r²SCAN+rVV10//rev-vdW-DF2 run on conversion of the ring species cyclo[C(CC)CHCHCCHCH]* to cyclo[C(CC)CCHCCHCH]* with release of H* onto Ru(10-11) (remark: not checked against measurements) finished: ΔE_rxn (species adsorbed separately) = 0.06 eV